Q: What does PET-MAD-S 1.6 (machine-learned potential) give for In$_2$Ga$_3$N$_4$Sb (space group R3m)?
A: The lowest optical phonon frequency at Γ (imaginary shown as negative) is 31.25 cm^-1.

Q: What does PET-OMat-S (machine-learned potential) give for TaFePtPd (space group I-4m2)?
A: The lowest optical phonon frequency at Γ (imaginary shown as negative) is 120.0 cm^-1.

Task: estimate the r²SCAN result for AgCuIn$_2$Bi$_2$ (space group F222).
Answer: lowest optical phonon frequency at Γ (imaginary shown as negative) 25.51 cm^-1

Q: What does r2SCAN+D3(BJ) give for 1T-tin disulfide (+2.4% strain along [11-20], no Poisson relaxation)?
A: The lowest optical phonon frequency at Γ (imaginary shown as negative) is 195.0 cm^-1.